{"formula": "C-type Y2O3", "case": "substitutional Ti impurity at the Y site (Ti_Y), charge +2, spin 1/2, on the Y site with 6 O at a mean 2.28 Å, about C1 symmetry, nucleus: Y with 6 O at 2.21 to 2.39 Å, 2.32 Å from the atom with the most spin", "xc": "PBEsol on HSE06 geometries", "remark": "the isotropic part lacks core polarization", "isotropic part of the ⁸⁹Y hyperfine tensor [MHz]": 4.87, "A_dip(⁸⁹Y) (A∥ = A_iso + 2A_dip) [MHz]": -0.15}